Calculated properties

Q: What does PET-OMat-S (machine-learned potential) give for monoclinic ordered Bi$_{3}$Sb$_{2}$Se$_{0.5}$S$_{0.5}$ (C2/m, #12)?
A: The bulk modulus B is 55 GPa.

Q: What does MACE-MPA-0 (machine-learned potential) give for monoclinic PdRhRu$_{12}$ (P2/m, #10)?
A: The bulk modulus B is 300 GPa.

Q: What does DFT-PBEsol give for orthorhombic perovskite zinc metagermanate?
A: The bulk modulus B is 218 GPa.

Q: What does DFT-PBEsol give for Sc4ZrNi5 (P4/mmm)?
A: The bulk modulus B is 119 GPa.

Q: What does DFT-r2SCAN give for orthorhombic ordered SrMn$_{2}$Si$_{1.5}$Ge$_{0.5}$ (Amm2, #38)?
A: The bulk modulus B is 66 GPa.

Task: estimate the PET-OMAD-S (machine-learned potential) result for Cd2HgSe2Te (P3m1).
Answer: bulk modulus B 46 GPa

Task: estimate the PET-MAD-S 1.6 (machine-learned potential) result for MgHgTe2 (Pmn21).
Answer: bulk modulus B 37 GPa

Task: estimate the MACE-MPA-0 (machine-learned potential) result for tetragonal YZrZn$_{2}$ (P4/mmm, #123).
Answer: bulk modulus B 70 GPa

Task: estimate the DFT-PBEsol result for orthorhombic strontium carbonate (Ama2, #40).
Answer: bulk modulus B 45 GPa
Measurements on SrCO3 (strontianite, Pnma) find a bulk modulus of 58 GPa (isothermal, pressure derivative assumed 4, DAC compression).

Task: estimate the DFT-r2SCAN result for monoclinic Rb$_{4}$AuBr$_{2}$Cl (P2/m, #10).
Answer: bulk modulus B 14 GPa

Task: estimate the EAM (force field) result for tetragonal Ta$_{5}$WPt$_{2}$ (P$\bar{4}$m2, #115).
Answer: bulk modulus B 198 GPa

Task: estimate the PET-MAD-S 1.6 (machine-learned potential) result for monoclinic SnGeSi$_{5}$C$_{3}$ (Cm, #8).
Answer: bulk modulus B 128 GPa

Task: estimate the PET-OMat-S+D3(BJ) (machine-learned potential) result for InGeTe3 (P-31m).
Answer: bulk modulus B 25 GPa

Task: estimate the DFT-PBEsol result for orthorhombic CdZn$_{2}$S$_{3}$ (Cmc2$_{1}$, #36).
Answer: bulk modulus B 73 GPa

Q: What does PET-OMat-S (machine-learned potential) give for triclinic BaAu$_{2}$SnSeS$_{3}$ (P1, #1)?
A: The bulk modulus B is 24 GPa.

Q: What does PET-OMAD-S (machine-learned potential) give for monoclinic Ba$_{2}$Y$_{2}$LiCuSe$_{6}$ (Pm, #6)?
A: The bulk modulus B is 44 GPa.

Q: What does rev-vdW-DF2 give for cubic SrCa$_{3}$Pt (Pm$\bar{3}$m, #221)?
A: The bulk modulus B is 28 GPa.

Task: estimate the SevenNet-l3i5 (machine-learned potential) result for tetragonal Sc$_{6}$InN$_{7}$ (I4/mmm, #139).
Answer: bulk modulus B 193 GPa

Task: estimate the MACE-MPA-0 (machine-learned potential) result for trigonal Al$_{3}$B$_{3}$N$_{3}$Sb$_{2}$P (P31m, #157).
Answer: bulk modulus B 92 GPa

Q: What does DFT-PBEsol give for RbAgO2 (Pmmm)?
A: The bulk modulus B is 48 GPa.

Q: What does DFT-PBEsol give for rhombohedral ordered Ba$_{2}$IrAl$_{0.75}$Ga$_{0.25}$ (R3m, #160)?
A: The bulk modulus B is 18 GPa.

Task: estimate the DFT-r2SCAN result for orthorhombic Mn$_{2}$NbGe (Ama2, #40) (remark: doubtful: a missing or small moment may come from starting with too little spin, or none).
Answer: bulk modulus B 226 GPa

Task: estimate the DFT-r2SCAN result for monoclinic Ca$_{3}$Bi$_{3}$As$_{2}$PS$_{3}$ (Cm, #8).
Answer: bulk modulus B 54 GPa

Q: What does PET-OMat-S (machine-learned potential) give for monoclinic Co$_{2}$Cu$_{2}$In$_{2}$BiSb (Pm, #6)?
A: The bulk modulus B is 88 GPa.